DFT results

Task: estimate the r²SCAN result for interstitial H (charge +1) in low-density amorphous InGaZnO4 (4.75 g/cm³) (remark: not checked against measurements; a learned potential made the glass; without the cell's charged background, about 0.2 eV higher per unit of positive charge; with the core hole its sign may differ; some sites aren't minima in HSE06; some sites include a lasting rearrangement of the glass).
Answer: initial-state O 1s binding energy shift (averaged over non-hydroxyl O within 4 Å of the defect, relative to the same atoms in the defect-free structure, mean of 32 sites) 0.15 eV, initial-state O 1s ⟨E_B(with defect) − E_B(without defect)⟩ over the same non-OH O atoms within 4 Å of the defect (minimum of 32 sites) -0.22 eV and initial-state ΔE_B(O 1s) (mean for non-hydroxyl O within 4 Å of the defect, referenced to the same atoms in the defect-free cell, highest of 32 sites) 0.30 eV